compound & space group & method & result \\
\hline
SrAgTeF & No. 129 & AMSET without the carriers' screening of phonons (r²SCAN's bands fitted to HSE06's, with spin-orbit coupling) & hole mobility at 600 K (AMSET) 7 cm²/Vs; (S²σ)_max for hole doping (AMSET, T = 600 K) 3.5 μW/(cm K²); AMSET thermopower at 600 K for 10¹⁹ cm⁻³ hole doping 363 uV/K; p-type zT_max at 600 K for an assumed κ_lat 0.16; hole mobility μ_h at 600 K along the second-highest-mobility axis (AMSET) 10 cm²/Vs; 1/τ_POP (holes, pure crystal, 600 K) 364.4 per ps \\
Ta4CN3 & No. 221 & r2SCAN & width of the energy window where the principal components of Re ε differ in sign 0.00 eV; CIELAB chroma 6; CIE L* 96; a* (redness/greenness) -2; color coordinate b* 5; smallest principal value of ħω_p 9.65 eV \\
CaRh2B2 & No. 70 & r2SCAN & volumetric mass density 6.19 g/cm3; energy relative to competing phases -39 meV per atom; cohesion energy 5.77 eV atom⁻¹; Fermi-level density of states 0.16 per eV per atom \\
CuCd4Se5 & I-4 & isotropic Eliashberg theory in r²SCAN & T_c (isotropic Migdal–Eliashberg) 0.0 K \\
Ba2LuBiO6 & R-3 & r²SCANh & net spin moment 0.00 Bohr magnetons per atom \\
Rb2Sb3Te6(10-1) surface & No. 12 & r²SCAN+rVV10 & surface energy σ 0.26 J m⁻² \\
TaMn3(11-22) surface & No. 156 & r2SCAN & surface energy σ 2.29 J m⁻² \\
BiSc3Te2(01-15) surface & No. 166 & r²SCAN+rVV10 & work function φ 2.98 eV \\
Na3Sn4S8 & C2/m & r²SCAN+rVV10 & spin polarization of the current (negative for minority spin) 0.00 %; root mean square Fermi velocity 3.29 10⁵ m/s; lowest plasma frequency ω_p along any direction 1.42 eV; product of bulk resistivity and electron mean free path 26.9 10⁻¹⁶ Ω m²; product of bulk resistivity and mean free path along the most favourable axis 18.4 10⁻¹⁶ Ω m²; resistivity scaling figure of merit ρ_0 × λ (worst axis) 80.6 10⁻¹⁶ Ω m² \\
Sc2UO6 & No. 136 & r2SCAN & largest principal value of the r2SCAN BTE lattice thermal conductivity tensor at 300 K 8.98 W/m·K \\
K2Sb3S6 & No. 12 & r²SCAN+rVV10, from the Fermi surface & mean free-carrier plasma frequency ω_pl 1.78 eV \\
Sr4PtCu3 & No. 25 & PBEsol & enthalpy of formation -0.24 eV atom⁻¹ \\
In4GeSe4 & Pa-3 & r²SCAN+rVV10 & volumetric mass density 5.68 g/cm3; energy relative to competing phases 6 meV per atom; cohesion energy 3.40 eV atom⁻¹ \\
K2PdSe2 & No. 71 & r²SCAN+rVV10 & enthalpy of formation -1.05 eV atom⁻¹ \\
MgBeSn2P4 & I-4 & HSE06 & calculated direct gap E_g^dir 1.94 eV; calculated E_gap with SO coupling 1.84 eV \\
hexagonal ditantalum nitride & No. 162 & G₀W₀@r²SCAN & excited-electron lifetime at 2 eV from one-shot GW 8.1 fs; electron IMFP at 2 eV (G0W0) 3.2 nm; electron IMFP at 5 eV (G0W0) 0.5 nm; G0W0 hole lifetime at 2 eV 9.5 fs; hot-hole inelastic mean free path λ_h at 2 eV from one-shot GW 2.15 nm \\